Calculated properties

We ran PBEsol on HSE06 geometries on Si_Hf–W_Hf in ordered Hf₀.₅Zr₀.₅O₂ in Pc, No. 7 (polar orthorhombic phase, Hf and Zr in alternate (001) planes, charge 0, spin 1, about C1 symmetry, nucleus: Zr with 7 O at 2.06 to 2.26 Å, 3.35 Å from the atom with the most spin) (remark: hardly checked against measurements for such a metal; the isotropic part lacks core polarization) and found that its axial ⁹¹Zr hyperfine coupling b (A∥ = a + 2b) is 0.35 MHz.

When Nb_Zr–Sr_Zr in monoclinic ZrO₂ in P2₁/c, No. 14 (charge -2, spin 1/2, about C1 symmetry, nucleus: Zr with 7 O at 1.99 to 2.31 Å, 3.92 Å from the atom with the most spin) is calculated with r²SCAN on HSE06 geometries (remark: hardly checked against measurements for such a metal; the isotropic part lacks core polarization; in a test radical the isotropic part was over 25% off the all-electron value), the axial ⁹¹Zr hyperfine coupling b (A∥ = a + 2b) is 0.96 MHz.